First-principles data

WSSe, freestanding sheet, -2.4% biaxial strain in its plane; DFT-r2SCAN; strain energy: 20.15 meV/atom; average in-plane stress (tensile positive): -4.566 N/m
Zr7C3N4 in C2/m, no. 12, +1.6% biaxial strain in the (001) plane; MACE-MPA-0 (machine-learned potential); strain energy: 10.56 meV/atom; ⟨σ_∥⟩ (tension positive): 8.156 GPa
WTe2, freestanding sheet, +3% biaxial strain in its plane; DFT-PBE; strain energy: 21.91 meV/atom; average in-plane stress (tensile positive): 2.957 N/m
Fe2Co2Pd in I4mm, +0.75% biaxial strain in the (100) plane; EAM (force field); strain energy: 0.475 meV/atom; ⟨σ_∥⟩ (tension positive): 0.848 GPa
InGaO3 in Cm, no. 8, +3% biaxial strain in the (100) plane, other dimensions held; DFT-PBE; strain energy: 21.01 meV/atom; ⟨σ_∥⟩ (tension positive): 8.635 GPa
Sc2Te3 in C2/c, +3% biaxial strain in the (001) plane; DFT-PBEsol; strain energy: 10.27 meV/atom; ⟨σ_∥⟩ (tension positive): 2.256 GPa
InAl2P3 in P3m1, no. 156, +2% uniaxial strain along [1-100], other dimensions held; AM05; strain energy: 3.760 meV/atom; tension-positive uniaxial stress: 2.687 GPa
WAl4 in Cm, no. 8, +1% uniaxial strain along [001], other dimensions held; PET-OMAD-S (machine-learned potential); strain energy: 1.084 meV/atom; tension-positive uniaxial stress: 2.132 GPa
La2O3 in P6/mmm, no. 191, -1% biaxial strain in the (0001) plane; DFT-PBEsol; strain energy: 2.614 meV/atom; ⟨σ_∥⟩ (tension positive): -1.718 GPa
HfGe2NbO8 in C222, -2.4% uniaxial strain along [010]; PET-OMat-S (machine-learned potential); strain energy: 3.494 meV/atom; tension-positive uniaxial stress: -3.680 GPa
Ni6MnO8 in R-3m, no. 166, +1% biaxial strain in the (0001) plane; PET-OMat-S (machine-learned potential); strain energy: 1.864 meV/atom; ⟨σ_∥⟩ (tension positive): 2.918 GPa
InGa3As3Sb in Cm, no. 8, +3% uniaxial strain along [001]; DFT-PBEsol; strain energy: 6.090 meV/atom; tension-positive uniaxial stress: 2.592 GPa
NaInO2 in R-3m, no. 166, +2.4% biaxial strain in the (0001) plane; DFT-PBEsol; strain energy: 11.04 meV/atom; ⟨σ_∥⟩ (tension positive): 5.950 GPa
half-Heusler NbCoSb in F-43m, +2.4% biaxial strain in the (001) plane; PET-OMAD-S (machine-learned potential); strain energy: 15.23 meV/atom; ⟨σ_∥⟩ (tension positive): 5.816 GPa
SiO2 in Pccn, no. 56, +3% biaxial strain in the (100) plane, other dimensions held; PET-OMAD-S+D3(BJ) (machine-learned potential); strain energy: 19.60 meV/atom; ⟨σ_∥⟩ (tension positive): 7.426 GPa
BeZnSnGeP4 in I-4, no. 82, +0.75% shear strain between [001] and [110]; SevenNet-0+D3(BJ) (machine-learned potential); strain energy: 0.114 meV/atom; shear stress τ: 0.255 GPa
HfZr2TaSe8 in C2/m, +2.4% shear strain between [001] and [010]; rev-vdW-DF2; strain energy: 2.043 meV/atom; shear stress τ: 1.107 GPa
Fe6Co6PtNi in P4mm, no. 99, -0.5% biaxial strain in the (100) plane; PET-OMat-S (machine-learned potential); strain energy: 0.254 meV/atom; ⟨σ_∥⟩ (tension positive): -0.671 GPa
TaW in Cmme, no. 67, -1% biaxial strain in the (100) plane; PET-OMAD-S (machine-learned potential); strain energy: 3.018 meV/atom; ⟨σ_∥⟩ (tension positive): -2.925 GPa
ordered Ge0.25Si0.75O2 in C2/m, no. 12, +2% uniaxial strain along [001], other dimensions held; rigid-ion Morse (force field); strain energy: 4.573 meV/atom; tension-positive uniaxial stress: 8.349 GPa
ZrCuSiAs in P4/nmm, no. 129, +1% biaxial strain in the (001) plane; PET-OMAD-S (machine-learned potential); strain energy: 2.243 meV/atom; ⟨σ_∥⟩ (tension positive): 2.279 GPa
Sc2AlN3 in P-3m1, no. 164, +2% uniaxial strain along [11-20]; DFT-PBEsol; strain energy: 4.598 meV/atom; tension-positive uniaxial stress: 7.265 GPa
HfSn2SSe5, freestanding sheet, -1.5% biaxial strain in its plane; DFT-PBEsol; strain energy: 4.866 meV/atom; average in-plane stress (tensile positive): -1.267 N/m
rhombohedral WS2, +2% biaxial strain in the (10-10) plane; SevenNet-l3i5+D3(BJ) (machine-learned potential); strain energy: 4.856 meV/atom; ⟨σ_∥⟩ (tension positive): 2.143 GPa
Y2Sc3N5 in C2/m, no. 12, +3% uniaxial strain along [100], other dimensions held; PET-OMAD-S (machine-learned potential); strain energy: 12.06 meV/atom; tension-positive uniaxial stress: 10.22 GPa
Cu2InAlO4 in P-3m1, no. 164, +1.5% biaxial strain in the (10-10) plane; SevenNet-l3i5 (machine-learned potential); strain energy: 5.258 meV/atom; ⟨σ_∥⟩ (tension positive): 4.558 GPa
NbAlB4 in Pmmm, no. 47, +2.4% biaxial strain in the (100) plane, other dimensions held; PET-MAD-S 1.6 (machine-learned potential); strain energy: 14.81 meV/atom; ⟨σ_∥⟩ (tension positive): 10.64 GPa
stannite Cu2ZnGeSe4 in I-42m, +3% biaxial strain in the (001) plane, other dimensions held; PBE+D3(BJ); strain energy: 16.31 meV/atom; ⟨σ_∥⟩ (tension positive): 3.696 GPa
Hf4CP4 in I4/mmm, no. 139, -3.6% biaxial strain in the (001) plane, other dimensions held; DFT-PBEsol; strain energy: 54.23 meV/atom; ⟨σ_∥⟩ (tension positive): -10.94 GPa
cubic AlF3, -3% biaxial strain in the (001) plane, other dimensions held; DFT (LDA); strain energy: 29.00 meV/atom; ⟨σ_∥⟩ (tension positive): -13.87 GPa
HfTa2C3 in P-3m1, no. 164, -0.5% uniaxial strain along [1-100]; SevenNet-0 (machine-learned potential); strain energy: 0.267 meV/atom; tension-positive uniaxial stress: -1.456 GPa
HfMo2N3 in P-6m2, +1.2% biaxial strain in the (0001) plane; PET-MAD-S 1.6 (machine-learned potential); strain energy: 4.053 meV/atom; ⟨σ_∥⟩ (tension positive): 4.983 GPa